(100) monoclinic Ca$_{2}$YGa$_{3}$HfSi$_{2}$O$_{14}$ surface (C2), against: SiC
functional: HSE06, as a correction to r²SCAN
ionisation energy by HSE06: 8.11 eV
electron affinity by HSE06: 2.29 eV

(0001) rhombohedral FrRbS surface (R$\bar{3}$m)
functional: HSE06, as a correction to r²SCAN+rVV10
ionisation energy by HSE06: 2.95 eV
electron affinity by HSE06 at the most stable face: 0.41 eV

Ba2AsF (R-3m), (0001) surface
functional: HSE06, as a correction to r²SCAN+rVV10
ionisation energy by HSE06: 2.64 eV
electron affinity by HSE06 at the most stable face: 1.01 eV

Cd(OH)Cl (P-3m1), (0001) surface
functional: HSE06, as a correction to r²SCAN+rVV10
ionisation energy by HSE06: 8.82 eV
electron affinity by HSE06 at the most stable face: 5.36 eV